Calculated properties

Q: What does hybrid DFT (HSE06) give for N on O's site near the interface of amorphous HfO2 on amorphous SiO2 (1.3 Å into the amorphous HfO2 from interface 1, at a site bonded to 3 Hf) (remark: one site in one model; a metastable level; includes a wider rearrangement of the stack; an unsure charge correction; this method missed its lab check; includes rebonding)?
A: The ε_vert(+3→+2) − E_VBM(a-HfO₂) is 3.25 eV, the E_relax after vertical transition (+3 → +2) is 1.98 eV, the ε_vert(+2→+3) − E_VBM(a-HfO₂) is -0.17 eV, the E_relax after vertical transition (+2 → +3) is 1.43 eV and the mass-weighted displacement ΔQ between charge states +3 and +2 is 7.2 amu^½ Å.